First-principles data

| Compound | Space group | System | Method | Result |
|---|---|---|---|---|
| Cr$_3$Ca$_5$O$_{13}$ | P6$_3$/m | (11$\bar{2}$1) slab | r²SCAN | surface energy σ 0.58 J/m² |
| K5Ti2F13 | Cm | - | r²SCAN | K$_0$ 19 GPa |
| sodium nickel oxide | P3$_1$21 | (0001) slab | r²SCAN | surface energy σ 0.83 J/m² |
| Ge$_3$As$_2$Se$_3$ | P2 | - | r²SCAN+rVV10 | formation enthalpy -0.17 eV/atom |
| GaTi2SbO8 | P21/c | (010) surface | r²SCAN | surface energy σ 1.19 J/m² |
| BiFe | P6/mmm | - | r²SCAN+rVV10 | total magnetic moment per atom 0.00 Bohr magnetons per atom |
| potassium dimolybdate | C2/c | (010) slab | r²SCAN | surface energy σ 0.21 J/m² |
| RuAl$_2$O$_5$ | P2$_1$/c | - | r²SCAN | largest local moment 0.85 μ_B; saturation magnetization 0.00 T; magnitude of the spin polarisation of the Fermi-level density of states 0.00 %; lowest energy among non-FM spin configurations, referenced to FM -50 meV per magnetic atom |
| YCoAl4 | Pmma | - | r²SCAN | modulus of rigidity 78 GPa; elastic modulus 188 GPa |
| AlNi$_9$Lu$_2$ | Cmmm | - | r²SCAN | K$_0$ 165 GPa |
| Be$_2$CoSi | Fm$\bar{3}$m | (111) slab, without spin polarization | r²SCAN | surface energy σ 1.48 J/m² |
| Al$_3$CuO$_6$ | Pc | - | r²SCAN | formation enthalpy -2.55 eV/atom |